crystal; space group; method; elastic Debye temperature [K]
Ga2BAlN3As; Pm; DFT-PBEsol; 630.6
Pb2SeS3; Fmm2; BEEF-vdW; 196.7